Calculations on I41/amd TiO2 (anatase) as a freestanding (101) slab 4 cation layers thick (2×1 in-plane cell, uptake of 1 H2O per face per 39 Å²) with one-shot HSE06 on r²SCAN+rVV10 orbitals and geometries (remark: not checked against measurements; sensitive to the arrangement of H; the k-mesh can miss a band edge) yield an E_vac − E_VBM averaged over both surfaces of 7.83 eV. With rev-vdW-DF2, we obtain for Mo_i (intralayer) in free-standing monolayer 2H-MoSe2 (remark: the same atoms are lower as another defect; such values missed their lab check) a trap level Et − Ev (+1/0) of 0.32 eV, a trap depth Ec − Et (+1/0) of 1.17 eV, a vacuum-referenced (+1/0) charge transition level of -5.21 eV, a trap level Et − Ev (0/-1) of 1.47 eV, a trap depth Ec − Et (0/-1) of 0.02 eV and a vacuum-referenced (0/-1) charge transition level of -4.06 eV. Calculations on an isolated neutral Zr–Tc atom pair (unrestricted formalism, lowest electronic state obtained) with scalar-relativistic ωB97M-V (remark: unlike r2SCAN's) yield a net unpaired electron count at an internuclear distance of 0.4 Å of 3. Calculations on a Se atom (bonded to 3 W at 2.49 to 2.54 Å; 3.1 Å from the defect's centre; 1.7 Å into the monolayer WSe2 from the interface) at a Se vacancy (charge 0; 1.6 Å into the monolayer WSe2 from the interface) in a stack of amorphous HfO2 on single-layer WSe2 with PBEsol ΔSCF on HSE06+D3(BJ) geometries (remark: atoms' shifts narrowly missed their lab check; one small model of the interface) yield a Se 3d chemical shift relative to the same atom in the absence of the defect of -0.02 eV, a Se 3d core-level shift in the initial-state approximation, with respect to the same atom in the absence of the defect of 0.00 eV and a ΔEB^final(Se 3d), screening term only, vs. the same atom without the defect of -0.02 eV. With transition-state theory on r²SCAN+rVV10, we obtain for the reaction SiCl2* → SiCl* + Cl* (decomposition of an adsorbed fragment; the group's Cl moves to a surface Si atom that is two bonds from its site) bridging the two atoms of one dimer (Si and Si) on otherwise clean Si(001)-(2×1) surface (2.36 nm² surface cell) (remark: this method missed its lab check on barriers; a state with two lone dangling bonds may have a lower, spin-polarized form) a log10(k/s⁻¹) at 400 °C of 7.6, a log10(k/s⁻¹) at 600 °C of 8.7, a log10(k/s⁻¹) at 800 °C of 9.4 and a log10(k/s⁻¹) at 1000 °C of 9.9. Calculations on S substituting for Ti at the coincidence interface of C54 TiSi2(001) with Ti-terminated TiN(111) (1.38 nm² per solute atom, 7:19 coincidence of surface unit cells, 4.2° in-plane rotation, strain in TiN of -3.1% and -3.6%, a-axis shortest and c-axis longest) with r2SCAN (remark: not checked against measurements; an idealized interface, with no sites tried inside the TiN; may not be fully relaxed; the host has moments that may be an artifact; the interface was relaxed in a higher electronic state) yield an E_seg,min (from a substitutional site in bulk TiSi2, negative if bound) of -3.37 eV. With transition-state theory on rev-vdW-DF2//r²SCAN+rVV10, we obtain for the reaction [C6H6N]* + HfCpCl3 → Cl* + [C6H6N]Hf(C5H5)Cl2 (HfCpCl3 = trichloro(cyclopentadienyl)hafnium) at a full inhibitor layer of aniline (bound by aniline → C6H6N* + ½ H2; 5.4 per nm²) on clean Cu(111) (lateral cell area 1.48 nm², under 10 Pa of gas) (remark: not checked against measurements; a surface atom is drawn up, over an unknown barrier; an inhibitor lifts off the surface, over an unknown barrier; from a constrained structure, not a true saddle; includes a rearrangement of the surface; the top may be a constrained point on the way into the layer; the true top may be higher; with estimated vibrations) an Arrhenius activation energy of the reaction from the adsorbed state at 250 °C of 1.47 eV, a log10 of the first-order rate constant for reaction of the adsorbed species, in s⁻¹, at 250 °C of -1.5 and a log10 of the reactive sticking coefficient at 250 °C of -16.3. With HSE06-D3(BJ)//r²SCAN+rVV10, we obtain for Ge2H6 adsorbed on Si0.5Ge0.5(100)-(2×1), with one H on each dimer atom (1.22 nm² cell) (remark: not checked against measurements; one random arrangement of the alloy) a molecular adsorption energy (negative if bound) of -0.56 eV. With binary-encounter-Bethe (BEB) theory on Hartree-Fock orbitals with an ωB97M-V threshold, we obtain for gaseous AlO2 (name: aluminium dioxide) (remark: not checked against measurements) a 100 eV total electron ionisation (EI) cross-section of 5.46 Å², a 200 eV total electron ionisation (EI) cross-section of 4.55 Å², a 500 eV total electron ionisation (EI) cross-section of 2.78 Å² and a 1000 eV total electron ionisation (EI) cross-section of 1.71 Å². Calculations on adsorbed layer of Cl atoms on Si/Ti-terminated Ti5Si3(0001) (surface cell area 1.44 nm²) with optB88-vdW//rev-vdW-DF2 (remark: not checked against measurements; its magnetic state may differ from rev-vdW-DF2's) yield a mean formation energy per adsorbate at 4.2 per nm², against Cl2(g) of -2.95 eV, a mean formation energy per adsorbate at 5.6 per nm², against Cl2(g) of -2.71 eV, a mean formation energy per adsorbate at 6.9 per nm², against Cl2(g) of -2.53 eV and a mean formation energy per adsorbate at 8.3 per nm², against Cl2(g) of -2.38 eV. With B2GP-PLYP-D3(BJ)//ωB97X-D3(BJ), we obtain for the gas-phase dissociative ionization e⁻ + InCl3(NMe3) → InCl2(NMe3) + Cl⁺ + 2 e⁻ (remark: not checked against measurements) a thermodynamic threshold energy at 0 K of 16.95 eV. Calculations on one NH3 molecule in amorphous SiO2 of low density (at one cell's bottleneck, in a ring of 9 Si and 9 O atoms, centred 2.8 Å from the nearest atom of the undisturbed glass, closest contact H to O 2.33 Å) with r²SCAN+rVV10 (remark: the glass is a bond-switching model; one of the path's saddles is unconfirmed, so the barrier may be too low; a lower path may be missing; the top is approximate, as no saddle converged) yield a jump length across the barrier of 2.9 Å, a max. net displacement of a matrix atom in the diffusion jump of 0.2 Å, a single-hop migration barrier from the shallower site (coarser settings) of 0.01 eV and an ETS − E(deeper site) for that single hop at coarser settings of 0.23 eV. Calculations on the aqueous cleavage of the Si-N bond of Si(NH2)3-N(CH3)SiH3 (a cluster model of SiCN) by water (3 further explicit waters, in pure water, associative path) with ωB97M-V/SMD//B3LYP-D4 (remark: this method missed its lab check) yield an electronic energy of the pre-reaction complex with respect to the separated reactants of -41.1 kJ mol⁻¹, a relative electronic energy of TS1 (Si–O bond forming, separated reactants = 0) of 27.3 kJ mol⁻¹, an electronic energy of INT1 (adduct) relative to the isolated reactants of -69.5 kJ mol⁻¹, an electronic energy of TS2 (H transfer) relative to the separated reactants of -31.4 kJ mol⁻¹, an electronic energy of the second intermediate (adduct) relative to the isolated reactants of -42.6 kJ mol⁻¹ and a TS3 electronic energy (H transfer, vs. free reactants) of 8.2 kJ mol⁻¹. With r²SCAN ΔSCF on r²SCAN+rVV10 geometries, we obtain for a C atom (in C4H10Ga; bonded to 3 H and C; one of 2 alike) of reacted GaEt3 (split into C4H10Ga (on O) and C2H5 (on Mo)) on Mo(110)-(2×1) with 0.5 ML of O in threefold hollow sites (surface coverage 0.89 nm⁻²) (remark: its lab check passed, but had no case like this; other products may be lower; the hole is probably overscreened in this small cell) a binding energy of the C 1s photoemission line (zero at the Fermi level, calibrated using one measured line) of 284.90 eV. Calculations on the gas-phase ion-pair formation e⁻ + GeMe3(acac) → GeMe2(acac)⁺ + CH3⁻ + e⁻ (acac: acetylacetonato) with B2GP-PLYP-D3(BJ)//ωB97X-D3(BJ) (remark: not checked against measurements) yield a thermodynamic threshold energy at 0 K of 7.54 eV. Calculations on the reaction Si-H + H2O → Si-OH + H2 of one molecule with one Si-H bond in hydrogenated amorphous silicon carbide (SiC:H) with 42% H (modelled as Si40C44H60) (at one 1.48 Å bond picked as typical, with the attacked Si bonded to H at 1.48, C at 1.92, C at 1.93 and C at 2.03 Å, and the leaving H to 1 Si, at the transition state) with r²SCAN+rVV10 (remark: the glass is a bond-switching model) yield an imaginary-mode wavenumber with the rest of the host held rigid of 1073 cm⁻¹, a Si(attacked)–H(leaving) distance of 1.79 Å, a Si···O separation of the attacked centre and the guest molecule's O of 1.94 Å, a distance between the O of the molecule and the transferred H of 1.20 Å and an internuclear distance r between the leaving and transferred H atoms of 1.01 Å.